[r2SCAN+rVV10] substrate-free HfO2 film 8 cation layers thick, cut parallel to the (112) plane of the tetragonal P42/nmc crystal, indices referred to a 3.6 × 3.6 × 5.2 Å cell, 1 × (2 N substituting for 3 O) per 36 Å² surface cell on each side (remark: not checked against measurements; it may have no barrier to the lower form; only metastable; the k-mesh can miss a band edge): electron affinity E_vac − EC (bulk EC, avg. of both faces) = 1.15 eV
[one-shot HSE06 on r2SCAN+rVV10 orbitals and geometries] a free-standing (112) film of 8 cation layers cut from tetragonal (P42/nmc) Hf0.5Zr0.5O2, indexed on a 3.6 × 3.6 × 5.2 Å cell, Hf and Zr in alternate planes, with 3 HF taken up on each face per 37 Å² cell (remark: not checked against measurements; it may have no barrier to the lower form; sensitive to the arrangement of H; only metastable; the k-mesh can miss a band edge): electron affinity E_vac − EC (bulk EC, avg. of both faces) = 1.88 eV